Computed values

Pt6Cu2B (Fm-3m)
functional: DFT (r2SCAN)
V/N: 14.1 A^3/atom